Q: What does DFT (r2SCAN) give for oxygen-site sulfur (S$_{\mathrm{O}}$) (2-fold site) in Ba5 Cr5 O14 (P-3m1, #164) (1 in 14) (remark: not the ground state)?
A: The substitution energy is 2.2 eV.

Task: estimate the DFT (PBEsol) result for Al substituting for Mg in MgLaNO (Pmc21) (1 in 8).
Answer: substitution energy -0.4 eV

Task: estimate the v2-sregTM result for In2 Pt5 (Cccm, #66).
Answer: density of states within about 0.4 eV of the Fermi level 0.503 states/eV per atom

Task: estimate the DFT (PBEsol) result for As1 In5 N1 P3 (Cm, #8).
Answer: elastic Debye temperature 285.2 K